Computed values

We ran r2SCAN+rVV10 on SiBiP (Cc) and found that its colour parameter L* is 66, its color coordinate a* is 0.00, its b* coordinate in CIELAB colour space is -8 and its metric chroma C*$_{ab}$ is 8.
We ran r2SCAN meta-GGA on Ag2Au3In2 (C2/m) and found that its colour parameter L* is 92, its color coordinate a* is -2, its b* coordinate in CIELAB colour space is 4 and its metric chroma C*$_{ab}$ is 4.
We ran r2SCAN meta-GGA on ScPd$_{8}$Cu$_{2}$ (C2/m) and found that its colour parameter L* is 83, its color coordinate a* is 0.00, its b* coordinate in CIELAB colour space is 4 and its metric chroma C*$_{ab}$ is 4.
We ran r2SCAN meta-GGA on Sr$_{2}$CuAu$_{3}$Sn$_{4}$ (P$\bar{4}$m2) and found that its colour parameter L* is 73, its color coordinate a* is 2, its b* coordinate in CIELAB colour space is -1 and its metric chroma C*$_{ab}$ is 2.
We ran r2SCAN meta-GGA on Y3PdGa3Si2 (P-62m) and found that its colour parameter L* is 76, its color coordinate a* is 4, its b* coordinate in CIELAB colour space is -3 and its metric chroma C*$_{ab}$ is 5.
When YMgAl$_{4}$ (Immm) is calculated with r2SCAN meta-GGA, the colour parameter L* is 84, the color coordinate a* is 1, the b* coordinate in CIELAB colour space is 0.00 and the metric chroma C*$_{ab}$ is 1.
We ran r2SCAN meta-GGA on TaV$_{2}$Mn$_{3}$ (P4/mmm) and found that its colour parameter L* is 79, its color coordinate a* is -1, its b* coordinate in CIELAB colour space is 3 and its metric chroma C*$_{ab}$ is 3.
When HfPt$_{5}$Sb (P4/mmm) is calculated with r2SCAN meta-GGA, the colour parameter L* is 82, the color coordinate a* is -3, the b* coordinate in CIELAB colour space is -6 and the metric chroma C*$_{ab}$ is 6.
We ran r2SCAN meta-GGA on Th5Sn4 (P63/mcm) and found that its colour parameter L* is 80, its color coordinate a* is -2, its b* coordinate in CIELAB colour space is 2 and its metric chroma C*$_{ab}$ is 3.
We ran r2SCAN meta-GGA on TaWMoCr (F$\bar{4}$3m) and found that its colour parameter L* is 79, its color coordinate a* is 2, its b* coordinate in CIELAB colour space is -3 and its metric chroma C*$_{ab}$ is 3.
When Ba$_{2}$PdPt (P2$_{1}$/m) is calculated with r2SCAN meta-GGA, the colour parameter L* is 71, the color coordinate a* is -2, the b* coordinate in CIELAB colour space is 1 and the metric chroma C*$_{ab}$ is 3.
When BaNi$_{2}$Cu (R3m) is calculated with r2SCAN meta-GGA, the colour parameter L* is 78, the color coordinate a* is 1, the b* coordinate in CIELAB colour space is 1 and the metric chroma C*$_{ab}$ is 1.
We ran r2SCAN meta-GGA on Ba5Pt2Ag (I4/mcm) and found that its colour parameter L* is 73, its color coordinate a* is -3, its b* coordinate in CIELAB colour space is 14 and its metric chroma C*$_{ab}$ is 14.
We ran r2SCAN meta-GGA on Mn$_{2}$RhPt (P4/mmm) and found that its colour parameter L* is 84, its color coordinate a* is -2, its b* coordinate in CIELAB colour space is -1 and its metric chroma C*$_{ab}$ is 3.
We ran r2SCAN meta-GGA on Y$_{3}$Mg$_{3}$RhPd$_{2}$ (P$\bar{6}$2m) and found that its colour parameter L* is 77, its color coordinate a* is 9, its b* coordinate in CIELAB colour space is 5 and its metric chroma C*$_{ab}$ is 10.
We ran r2SCAN meta-GGA on YNiIrGe$_{2}$ (P4/nmm) and found that its colour parameter L* is 76, its color coordinate a* is -3, its b* coordinate in CIELAB colour space is 3 and its metric chroma C*$_{ab}$ is 5.